r2SCAN+rVV10 run on OH-terminated amorphous SiO2 (4.1 OH nm⁻²), band of the bend of OH bonded to Si (mixed with the Si-O stretch of OH bonded to Si; motion of the slab's own bonds; the 3rd highest in wavenumber of 3 such; 2 modes per cell) at the reacting site before the step O-H* + SiMe3(OMe) → O-SiMe2(OMe)* + CH4, A_cell = 1.5 nm² (remark: one small patch, and a learned potential made the glass) finished: share of the named motion in the band = 59 %